one Zn atom filling a single Al vacancy 4.4 Å beneath the Al/Ir-terminated (110) facet of IrAl was studied in r2SCAN+rVV10 on rescaled rev-vdW-DF2 geometries (remark: the same calculation in rev-vdW-DF2 missed its lab check on pure metals), where its Zn-for-Al substitution energy vs. solid zinc and aluminum equals 1.38 eV.
Interstitial Ti in ScAl7N8 (Cm) (an ordered alloy) was studied in HSE06 hybrid DFT (remark: a lower state may be missing; this method missed its lab check on levels), where its 300 K emission peak width (FWHM) for capture of a CBM electron by the +3 charge state equals 0.63 eV.
Within harmonic transition-state theory on optB88-vdW//rev-vdW-DF2, the reaction Ti(N(CH3)2)(NH3)* → Ti(N(CH3)2)* + NH3* on N/Ti-terminated TiN(100) (remark: the same calculation in rev-vdW-DF2 missed its lab check on barriers) is found to have a log10(k1/s⁻¹), forward step, T = 200 °C of 3.0, a log10(k1/s⁻¹), forward step, T = 300 °C of 4.8, a log10(k1/s⁻¹), forward step, T = 400 °C of 6.0 and a lg(k_rev/s⁻¹) at 300 °C, site-normalised, unit coverages of 8.2.
Within r2SCAN meta-GGA, a pair made of an oxygen self-interstitial and silicon on the aluminum site (O_i–Si_Al) in α-Al2O3 (most stable geometry for each charge state) (remark: not checked against measurements) is found to have a relaxation volume in charge state -3 with the Fermi level at the valence band maximum of 21.3 Å3, a relaxation volume in charge state -3 with the Fermi level at the conduction band minimum of -2.6 Å3, a ∂E^f/∂ε_biax, (001) plane, tensile ε > 0, q = -3, EF = VBM of -945 meV/%, a minimum ∂E_form/∂ε over orientations, uniaxial tension along [100] with lateral relaxation, charge state -3, Fermi level at Ev of -339 meV/% and a maximum strain derivative of the defect formation energy over orientations, uniaxial tension along [100], charge state -3, Fermi level at the VBM of -326 meV/%.
The etch step *GaF2 + HF(g) → *GaF2-F + H (on 1 O) (HF splitting its H-F bond; once the site has reacted with 2 HF) on amorphous InGaZnO4 with an unpassivated surface (lateral cell area of 1.16 nm²) was studied in RPBE//r2SCAN+rVV10 (remark: not checked against measurements; one patch of a glass that a learned potential made), where its adsorption energy before reaction (negative if bound) equals -0.29 eV.
Within HSE06 hybrid DFT, a pair made of fluorine in an interstitial position and substitutional zinc (F_i–Zn_Si) in Si (charge +1, spin 1, about Cs symmetry, nucleus: Si with 4 Si at 2.34 to 2.36 Å, 5.76 Å from the atom with the most spin) (remark: the ground state is unsure; not fully relaxed; sensitive to the k-mesh; the isotropic part lacks core polarization) is found to have a ²⁹Si A-tensor principal component of least magnitude of -2.29 MHz, a ²⁹Si A-tensor principal component of second-largest magnitude of -2.56 MHz and a largest-magnitude principal component of A(²⁹Si) of -5.36 MHz.
Within optB88-vdW//rev-vdW-DF2, cleavage of adsorbed HI into coadsorbed H and I on an Ru(0001) surface with a preexisting I coverage of 5.9 nm⁻² (simulation cell of 1.02 nm² in the surface plane) (remark: not checked against measurements) is found to have a reaction energy at infinite separation of the adsorbed species of -1.09 eV.
Within HISS, antimony on the nitrogen site (Sb_N) in beta-Si3N4 (#176) (3-coordinate N site, mean N–Si bond length 1.74 Å, spin-only moments 1 μB (charge +3) and 0 μB (charge +2), charge +2 in a higher-lying local minimum) (remark: it has rearranged away from the named sites; this method missed its lab check) is found to have a (3+/2+) triple donor level above the valence band of 0.88 eV and a (3+/2+) triple donor level below the conduction band of 5.74 eV.
Within PBE0-D3(BJ)//ωB97X-D3(BJ), dissociative ionization of gaseous Sc(NH2)2 by electron impact to give Sc(NH2) + NH2⁺ + 2 e⁻ (remark: not checked against measurements) is found to have a thermochemical reaction threshold ΔE(0 K) of 15.02 eV.
Within HSE06 hybrid DFT, Sb on In's site in bixbyite In2O3 (Ia-3) (on the 8a site with 6 O neighbours at a mean 2.18 Å) is found to have a closest antimony–oxygen distance, charge state +2 of 2.01 Å and a magnitude of the Sb displacement from its lattice site for defect charge +2 of 0.01 Å.
the aqueous oxidation of the Si-Si bond of Si(OH)3-SiH2OH (a cluster model of silicon) by HO2⁻ (3 further explicit waters, etchant at 1 mol/L, multistep oxidation) was studied in DLPNO-CCSD(T)/CBS//B3LYP-D4 plus ωB97M-V/SMD solvation (remark: this method missed its lab check; no saddle was found, so a constrained structure stands in for it), where its first transition-state free energy referenced to the reactants at infinite separation (silicon–oxygen bond formation, 25 °C) equals 15.9 kJ mol⁻¹.
the reaction TaCp(CO)4(g) + 2 SiH3CH3(g) → TaSi2(s) + 7/3 CH3CCH(g) + 4 CO(g) + 23/6 H2(g) was studied in ωB97M(2) with measured sublimation enthalpies and rev-vdW-DF2's formation energy of the solid (remark: the same calculation in ωB97M-V missed its lab check), where its reaction enthalpy at 298 K equals 5.59 eV.
Within ωB97M-V/SMD//B3LYP-D4 with no outer waters, [SnCl(OH)5]2− in water (geometry: octahedral, multiplicity: 1) is found to have a net atomic charge of tin from intrinsic atomic orbitals of 1.82 e, an IAO charge on the Cl ligand of -0.64 e, a mean IAO charge of the hydroxo ligands of -0.64 e and an IAO charge on the most positive H of 0.374 e.
The reaction Ru(PhEt)(Et-chd) → Ru(PhEt)* + Et-chd (Ru(PhEt)(Et-chd) = (1-ethyl-1,4-cyclohexadiene)(ethylbenzene)ruthenium) at a full inhibitor layer of (dimethylamino)trimethylsilane (bound by SiMe3(NMe2) + H* → SiC3H9* + C2H7N; 2.8 per nm²) on amorphous SiO2 with 4.1×10¹⁴ OH/cm² (supercell area 1.45 nm², p_gas = 10 Pa) was studied in transition-state theory on ωB97M-V//r2SCAN+rVV10 (remark: not checked against measurements; a higher saddle may lie on the way; crowded by its periodic images; from a constrained structure, not a true saddle; one patch of a glass that a learned potential made; other bonds change too; the constraint may raise the top; the slab has a lower form; the top is only rough; with estimated vibrations), where its common logarithm of the net per-site reaction rate in s⁻¹ at 150 °C, competition from other reactions ignored equals -38.1, its common logarithm of the net per-site reaction rate in s⁻¹ at 250 °C, competition from other reactions ignored equals -31.2 and its common logarithm of the net per-site reaction rate in s⁻¹ at 350 °C, competition from other reactions ignored equals -26.5.
Within DFT (PBEsol), HfO2 in the antipolar orthorhombic phase, space group Pbca (No. 61) (epitaxially strained to the (111) plane of the polar phase at +3% biaxial strain, in its own lowest-energy orientation) (remark: not checked against measurements) is found to have a shortest axis of the pseudocubic unit cell of 5.069 Å, a middle pseudocubic lattice parameter of 5.100 Å and a pseudocubic long-axis length of 5.284 Å.
the gas-phase reaction PMe3 + HF → PMe2F + CH4 was studied in ωB97M(2)//PBE0-D3(BJ), where its reaction enthalpy at 298 K equals -65.0 kJ mol⁻¹.
CoGa3 (#136) (DFT-r2SCAN optimised crystal structure) was studied in LAK + Boltzmann transport with a constant relaxation time (remark: the same calculation in r2SCAN missed its lab check on Hall coefficients for a constant mean free path; the mean Hall coefficient's sign depends on the scattering that is assumed), where its low-field Hall coefficient R0 for H ∥ a at T = 295 K equals 0.994 ×10⁻¹⁰ m³/C, its ordinary Hall coefficient R0 in the low-field limit (T = 295 K, H ∥ c, negative for electrons) equals -11.3 ×10⁻¹⁰ m³/C and its direction-averaged initial slope dρ_H/dB of the ordinary Hall resistivity at 295 K (negative if electron-like) equals -3.10 ×10⁻¹⁰ m³/C.
the reactant complex of the gas-phase reaction Hf(CH3)2Cp2 + SiF(OH)(OSiH3)2 → Hf(OSiF(OSiH3)2)(CH3)Cp2 + CH4 (singlet; second reactant: a molecular model of a silanol beside a fluoride; surface modeled: silica) was studied in PBE0-D3(BJ)//ωB97X-D3(BJ) (remark: not checked against measurements), where its enthalpy relative to the separated reactants at 298 K equals -29.1 kJ mol⁻¹.
the isolated neutral Y–Hf diatomic system (lowest-energy state found, with respect to the isolated atoms) was studied in scalar-relativistic LDA (remark: not checked against measurements), where its interaction energy ΔE_int at 0.35 Å equals 9471.2 eV, its interaction energy ΔE_int at 0.4 Å equals 6485.3 eV, its interaction energy ΔE_int at 0.45 Å equals 4568.3 eV, its interaction energy ΔE_int at 0.5 Å equals 3249.7 eV, its interaction energy ΔE_int at 0.6 Å equals 1692.5 eV and its interaction energy ΔE_int at 0.7 Å equals 954.1 eV.
the reaction Ni(Cp)* → Ni(cyclo[CCHCHCHCH])* + H* on Al/Ni-terminated NiAl(110) precovered with 3.2 I per nm² (simulation cell of 0.94 nm² in the surface plane) was studied in optB88-vdW//rev-vdW-DF2 (remark: this method puts whole depositions too far uphill), where its reaction energy at infinite separation of the adsorbed species equals 1.09 eV.
Within PBE0-D3(BJ)//ωB97X-D3(BJ), the gas-phase dissociation Ni(OH)(acac) → Ni(acac) + OH (acac: acetylacetonato) (remark: not checked against measurements) is found to have a bond dissociation energy at 0 K of 3.52 eV.
the aqueous conversion of [Hg(C2O4)(H2O)3] (trigonal bipyramidal, singlet, ligand bound by 2 carboxyl O) to [Hg(C2O4)(H2O)4] (octahedral, singlet, ligand bound by 2 carboxyl O) (balanced by liquid water; ligand, in any protonation state: oxalate) was studied in ωB97M-V/SMD//B3LYP-D4 with 12 explicit outer waters and a learned potential's vibrations (remark: not checked against measurements; unsure by about 10 kJ/mol), where its standard Gibbs free energy change at 25 °C equals 3.0 kJ mol⁻¹.
Within r2SCAN on r2SCAN+rVV10 geometries, a free-standing (011) film of 8 cation layers cut from polar orthorhombic (Pca21) Hf0.5Zr0.5O2 (polar axis c, Hf and Zr in alternate planes, with 1 × (NH2⁻ added on the positive face and H⁺ added on the negative face) per 37 Å² cell) (remark: not checked against measurements; sensitive to the arrangement of H) is found to have an E_vac at the face with positive polarisation charge referenced to E_vac at the face with negative polarisation charge of 0.94 eV.
the aqueous conversion of [BaF(H2O)7]⁺ (distorted dodecahedral, singlet) to [BaF(H2O)6]⁺ (capped trigonal prismatic, singlet) (balanced by liquid water) was studied in LC-ωPBE-D3(BJ)/SMD//B3LYP-D4 with no outer waters (remark: not checked against measurements), where its standard Gibbs free energy change at 25 °C equals 11.6 kJ mol⁻¹.
Within transition-state theory with Eckart tunneling on r2SCAN-D4//ωB97X-D3(BJ), the protolytic elimination of HI from HfI4 + CH3OH to form Hf(CH3O)I3 in the gas phase (remark: the same calculation in ωB97M-V missed its lab check on rates) is found to have a log10 of the bimolecular rate constant in cm³/(molecule·s) at 100 °C (high-pressure limit) of -13.5, a log10 of the bimolecular rate constant in cm³/(molecule·s) at 200 °C (high-pressure limit) of -13.5, a log10 of the bimolecular rate constant in cm³/(molecule·s) at 300 °C (high-pressure limit) of -13.5 and a log10 of the bimolecular rate constant in cm³/(molecule·s) at 400 °C (high-pressure limit) of -13.5.
Within DD-PBE0 on r2SCAN+rVV10 geometries, perovskite-phase SrTiO3 with Ba occupying 4 of the Sr sites in 8 formula units (one quasi-random cell, (001) film at +1% biaxial strain, space group Ama2) (remark: not checked against measurements; for one orientation of the dopants) is found to have a computed bandgap energy of 3.60 eV.
Within r2SCAN-D4//ωB97X-D3(BJ), an intermediate in the gas-phase ligand-exchange reaction BCl3 + AlH(CH3)2 → BHCl2 + Al(CH3)2Cl (singlet, both breaking and forming bonds present) (remark: not checked against measurements) is found to have an enthalpy relative to the separated reactants at 298 K of -119.2 kJ mol⁻¹.
Within r2SCAN + T-matrix and Boltzmann transport, iron on the carbon site (Fe_C) in 4H-SiC (polytype 4H, Fe relaxed away from the quasi-cubic C position, resembling a vacancy–interstitial pair, 1×10²⁰ neutral defects per cm³, mean over directions) (remark: this method missed its lab check) is found to have a kL (T = 200 K) of 252 W/m·K, a kL (T = 400 K) of 112 W/m·K and a kL (T = 600 K) of 78.6 W/m·K.
Randomly placed interstitial O atoms in Co (P63/mmc) (6.2 per 100 lattice sites, begun with parallel moments) was studied in r2SCAN on PBEsol geometries (remark: this functional tends to overestimate metals' moments), where its average local moment magnitude equals 1.73 μB and its max. abs. site magnetic moment equals 1.98 μB.
Randomly placed interstitial N atoms in Mo (Im-3m) (3.0 per 100 lattice sites) was studied in DFT (PBEsol), where its r.m.s. atomic displacement √⟨u²⟩ relative to the lattice sites equals 0.11 Å, its largest principal strain against the perfect crystal at equal volume (in any cell, uncertain by up to 2 points) equals 0.6 % and its average number of Mo neighbors per interstitial atom equals 6.
Within r2SCAN meta-GGA, B-doped 3C-SiC (F-43m) with 3.12% of the C sites substituted (1.5×10²¹ cm⁻³) (neutral dopants arranged periodically, fixed undoped r2SCAN cell, without spin-orbit interaction) (remark: not checked against measurements) is found to have a distance of EF below the VB edge of 0.127 eV and an EC − EF of 1.628 eV.
Within rev-vdW-DF2, Si2H6 on Si-terminated CoSi2(111) (remark: this method missed its lab check on binding energies; an adsorbed state has a lower form, perhaps behind a barrier) is found to have a harmonic Gibbs free energy of adsorption at 10 Pa and 200 °C of 0.74 eV, a harmonic Gibbs free energy of adsorption at 10 Pa and 300 °C of 0.95 eV and a harmonic Gibbs free energy of adsorption at 10 Pa and 400 °C of 1.16 eV.